DFT results

Compound	Symmetry	experiment	Functional	Remark	Result
orthorhombic calcium orthostannate (101) with a tetragonal tin dioxide (100) overlayer, lattice match 2	-	-	r2SCAN+rVV10 with HSE06 band edges	-	barrier height for holes going from SnO2 to Ca2SnO4 -0.734 eV; barrier height for electrons going from Ca2SnO4 to SnO2 -2.36 eV
Ni(001) on ZrO2(100) (polar orthorhombic hafnia structure)	-	Ni on ZrO2: Schottky barrier for electrons = 3.2 eV (ALD film on (100) Si, internal photoemission)	r2SCAN+rVV10 with HSE06 band edges	-	Schottky barrier Φn 1.54 eV
hexagonal magnesium(10-10)/tetragonal titanium hydride (101)	-	-	r2SCAN+rVV10	-	interfacial work of separation 1.65 J/m2; shortest nearest-neighbour distance across the interface 1.96 Å; contact potential difference Φ(Mg) − Φ(TiH2) -0.488 eV
rutile-type iridium oxide (100)/rhombohedral lanthanum aluminate (10-14)	-	-	r2SCAN+rVV10	this method failed a lab check: work of separation	interfacial work of separation 3.08 J/m2
Li3Zn2Be8B3O16	P-4, no. 81	-	r2SCAN	-	net magnetic moment μ 0.0 μB/atom
cubic sodium bromide (100)/cuprite cuprous oxide (110), lattice match 2	-	-	r2SCAN+rVV10	-	shortest nearest-neighbour distance across the interface 2.33 Å; potential step due to the interface dipole -0.751 eV
Rh(001) on Sr-ended SrHfO3(101) (orthorhombic perovskite structure)	-	-	r2SCAN+rVV10	-	interfacial distance 2.29 Å
cubic scandium antimonide (100)/cubic beryllium selenide (110) interface, lattice match 2	-	-	r2SCAN+rVV10 with HSE06 band edges	this method failed a lab check: a barrier's change between two metals on one substrate	Schottky barrier Φn 1.08 eV; Schottky barrier Φp 2.26 eV